Calculated properties

## TiB2 [P6/mmm], Ru migration by the interstitial mechanism
HSE06 on r²SCAN geometries results
remark: not checked against measurements; a hybrid on so coarse a k-mesh is unreliable in a metal
migration barrier within the (001) plane: 0.36 eV

## bare MgO (100) substrate, Cl atom (bonded to Si, and to Mg of the surface; one of 2 alike) of intact adsorbed SiH2Cl2, θ = 0.71 nm⁻²
r²SCAN on r²SCAN+rVV10 geometries results
remark: a bond of the surface opens
ground-state Bader charge of Cl: -0.81 e
Bader charge of Cl with the core hole (hole charge included): -0.02 e
adsorbate's uptake of Bader electrons in response to core ionisation (overstates the charge transfer): 0.13

## gaseous SiFBr2I⁻, doublet, anion of: dibromofluoroiodosilane
ωB97X-D3(BJ) results
R_Si–F: 1.619 angstrom
shortest Si–Br bond length (central atom to ligand): 2.287 angstrom
longest centre–ligand distance r_max(Si–Br): 2.388 angstrom
R_Si–I: 2.687 angstrom
θ_Br-Si-Br: 102 °
smallest angle subtended at silicon by its bromine and fluorine neighbours: 97 °

## isolated neutral Be–I atom pair, lowest state found, E(AB) − E(A) − E(B)
scalar-relativistic MP2 results
remark: not checked against measurements
interatomic potential at 1 Å: 50.56 eV
interatomic potential at 1.1 Å: 34.20 eV
interatomic potential at 1.2 Å: 22.61 eV
interatomic potential at 1.3 Å: 14.30 eV
interatomic potential at 1.4 Å: 8.400 eV
interatomic potential at 1.5 Å: 4.285 eV

## Al (aluminum) [Fm3̄m], cleavage through a sheet of Cu on Al sites in the (111) plane, Γ_Cu = 3.63 nm⁻² (1 per 4 primitive 2D cells), cell charge q = 0, cleaved between atomic planes spaced by 2.30 Å
RPBE on rescaled r²SCAN geometries results
remark: not checked against measurements
relaxed cleavage energy (sum over both faces): 1.528 J/m^2

## F-covered Nb(110) (0.8 F atoms per nm² on the terrace), etch step *NbOF + *F → NbOF2(g) (the Nb is an adatom, and takes F from the terrace), A = 1.23 nm² per surface cell
r²SCAN+rVV10 results
Nb-F separation at the saddle point (bond formed in the reaction): 2.69 angstrom
Nb–F separation at the saddle point (shortest of 3 bonds broken in the reaction): 2.30 angstrom
Nb–F separation at the saddle point (longest of 3 bonds broken in the reaction): 4.70 angstrom
lower bound on the imaginary-mode wavenumber of the transition state: 79 cm⁻¹

## F-for-O substitution in amorphous In-Ga oxide with 1 In to every 5 Ga, O site, pre-defect bonds to Ga of 1.84/1.90/1.98 Å, EF = EC, vs. ½F₂ and ½O₂
HISS results
remark: a learned potential made the glass; not checked against measurements; one site in one model
defect formation energy, q = +1: 0.23 eV

## the reaction cyclo[CH(SiH)CHCHCHCH]* → cyclo[CH(Si)CHCHCHCH]* + H* on Si-terminated MnP-type RhSi(011) (axes b < a < c)
r²SCAN+rVV10//rev-vdW-DF2 results
remark: the same calculation in rev-vdW-DF2 missed its lab check
intrinsic activation energy of the surface step, from the adsorbed reactant: 0.56 eV